Formula, Case, Functional, Result
[Co(C₆H₅O₂)(H₂O)₄]⁺(aq), "octahedral, quartet, ligand bound by 1 phenolic O and 1 phenolic OH, protonated at coordinated phenolic O; ligand, in any protonation state: catecholate", B3LYP-D4/C-PCM with 12 explicit outer waters, "mean bond length from Co to the ligand's phenolic O 2.074 Å; mean bond length from Co to the ligand's phenolic OH 2.121 Å; mean Co–O(water) bond distance 2.151 angstrom; n_HB donated to outer-shell waters 9; hydrogen-bond number N_HB (donor: outer waters, acceptor: solute) 6"
aqueous [Co(C6H4O2)(OH)(H2O)]⁻, "tetrahedral, quartet, ligand bound by 2 phenolic O; ligand, in any protonation state: catecholate", B3LYP-D4/C-PCM with 12 explicit outer waters, "mean bond length from Co to the ligand's phenolic O 1.998 Å; mean Co–OH bond distance 1.931 angstrom; mean Co–O(water) bond distance 2.037 angstrom; n_HB donated to outer-shell waters 3; hydrogen-bond number N_HB (donor: outer waters, acceptor: solute) 6"